DFT results

1. C₄₂H₂₄N₁₆S₂ [P1̄]: optB86b-vdW computed band gap 0.00 eV
2. Pt10PbGe [Pmmm]: DFT-PBEsol computed band gap 0.00 eV